Simulation summary

[r2SCAN ΔSCF on r2SCAN+rVV10 geometries] hydroxylated α-Al2O3(0001) surface with 15.3 bridging OH groups per nm², Al atom (bonded to 3 O, and to O of the surface) of intact adsorbed Al(OiPr)3, surface coverage 0.73 nm⁻² (remark: its lab check passed, but had no case like this; its calibration, in a metal, may not carry over): core-level Al 2p3/2 binding energy (from the vacuum level of the adsorbate-free surface, calibrated to one measured line) = 78.23 eV
[PBEsol ΔSCF on r2SCAN+rVV10 geometries] bare Al(111), surface Al atom (bonded to 9 Al, and to O of the adsorbate; 0.2 Å above the adsorbate-free surface's top heavy atom) beside intact adsorbed Si(OEt)4, coverage 0.91 per nm² (remark: its lab check passed, but had no case like this): core-level Al 2p3/2 binding energy (from the Fermi level, calibrated to one measured line) = 73.07 eV, core-level Al 2p3/2 binding-energy shift (relative to the substrate's own line) = 0.43 eV
[PBEsol ΔSCF on r2SCAN+rVV10 geometries] (0001)-oriented AlN with three-quarters of a monolayer of fluorine atoms, referenced to the topmost aluminum layer, surface Al atom (bonded to 3 N and F; 1.8 Å below the adsorbate-free surface's top heavy atom; one of 2 alike) beside intact adsorbed NH3, surface coverage 1.00 nm⁻² (remark: its lab check passed, but had no case like this; the slab has an unscreened polarization field; the slab's own field lowers the top's lines by roughly 0.55 eV against the substrate's; its calibration, in a metal, may not carry over; a bond of the surface opens): core-level Al 2p3/2 binding energy (from the vacuum level of the adsorbate-free surface, calibrated to one measured line) = 80.73 eV